DFT results

formula; case; functional; remark; internuclear distance of the hafnium-oxygen bond [angstrom]; distance from Hf to its nearest bonded Cl neighbour [angstrom]; length of the longest hafnium–chlorine bond [angstrom]; height above the topmost non-hydrogen atom of the adsorbate-free surface [angstrom]
hydroxylated α-cristobalite SiO2(101) (single silanols, 4.9 OH/nm²); "Hf atom (in Cl3H2HfO2Y; bonded to O and 3 Cl) of the adsorbed product of the step Y-O-H* + HfCl4 → Y-O-HfCl3* + HCl (earlier: YCp3 binds at O-H and loses Cp as CpH, then H2O replaces the grafted group's Cp with OH, releasing CpH (twice)), adsorbed at a surface density of 0.61 × 10¹⁴ per cm²"; r2SCAN+rVV10; "one OH had gained or lost an atom beforehand, which the equation doesn't show; the product may have lower forms"; 1.83; 2.33; 2.37; 3.0